Simulation summary

When Ba1 F6 Sn1 Zn1 [P3] is calculated with r²SCAN, the average electron effective mass is 0.84 mₑ.
When C<sub>5</sub>H<sub>5</sub>NCl<sub>2</sub> [P2<sub>1</sub>/m] is calculated with r2SCAN+rVV10, the 2p orbital population per C atom (occupied states) is 2.7, the mean energy of the filled carbon 2p states measured from the valence band edge is -5.41 eV, the 1s orbital population per H atom (occupied states) is 0.6, the mean energy of the filled hydrogen 1s states measured from the valence band edge is -6.34 eV, the 2p orbital population per N atom (occupied states) is 3.5 and the mean energy of the filled nitrogen 2p states measured from the valence band edge is -6.78 eV.
We ran r2SCAN+rVV10 on Pb2SnSe3 [Immm] and found that its mean atomic volume is 28.3 Å³ per atom.
When B6 Fe20 Ta3 [Fm-3m] is calculated with r²SCAN, the absolute local spin moment on B including SOC is 0.20 μ_B and the net spin moment with SOC is 42.84 μB per formula unit.